DFT results

When AlVO4 (100) (I-4, tetragonal) (a half layer of O termination above O, from the bulk band edges) is calculated with DFT (r2SCAN), the electron affinity is 5.1 eV.